First-principles data

Task: estimate the PET-OMat-S (machine-learned potential) result for a (100)-oriented surface of Ag₄Al₅ (I4/mmm, tetragonal) (12.8-Å-thick slab).
Answer: γ_surf 0.8 J/m2

Task: estimate the r²SCAN+rVV10 result for the (10-10) surface of CsMnBr3 (P63/mmc) (6.5 Å film) (remark: not the ground state; doubtful: it includes the strain energy of another functional's geometry).
Answer: γ_surf 0.2 J/m2

Task: estimate the WC result for a (110)-oriented surface of Sc₂HfCu (P4/mmm, tetragonal) (8.9-Å-thick slab) (remark: doubtful: it includes the strain energy of another functional's geometry).
Answer: γ_surf 1.4 J/m2

Task: estimate the DFT-PBEsol result for the (100) surface of Ti2TaNi2Al5 (P4/mbm) (8.6 Å film).
Answer: γ_surf 1.8 J/m2

Task: estimate the r²SCAN+SOC result for a (001)-oriented surface of Ba₂InTe₄ (P2₁/m, monoclinic) (9.3-Å-thick slab).
Answer: γ_surf 0.3 J/m2

Task: estimate the DFT-HSE06 result for a (001)-oriented surface of Au₂Cu₃Al₂ (C2/m, monoclinic) (18.9-Å-thick slab) (remark: doubtful: it includes the strain energy of another functional's geometry).
Answer: γ_surf 1.3 J/m2

Q: What does DFT-r2SCAN give for a (001)-oriented surface of Fe₅Ni₆Ge (Immm, orthorhombic) (15.7-Å-thick slab)?
A: The γ_surf is 2.5 J/m2.

Q: What does DFT-HSE06 give for the (100) surface of Fe2NiGa (I4/mmm) (3.5 Å film) (remark: doubtful: it includes the strain energy of another functional's geometry)?
A: The γ_surf is 1.8 J/m2.

Task: estimate the DFT-PBEsol result for a (010)-oriented surface of ordered Sc₀.₆In₀.₂Ga₀.₂N (Imm2, orthorhombic) (4.5-Å-thick slab).
Answer: γ_surf 1.0 J/m2

Task: estimate the HISS result for the (110) surface of Zr5VRu4 (P4/mmm) (4.6 Å film) (remark: not the ground state; doubtful: it includes the strain energy of another functional's geometry).
Answer: γ_surf 2.3 J/m2

Q: What does PET-OMat-S (machine-learned potential) give for a (110)-oriented surface of V₃CoNi₂ (P4/mmm, tetragonal) (3.5-Å-thick slab)?
A: The γ_surf is 2.7 J/m2.

Q: What does DFT-r2SCAN give for a (100)-oriented surface of La₃GeS₂ (Immm, orthorhombic) (8.5-Å-thick slab)?
A: The γ_surf is 1.2 J/m2.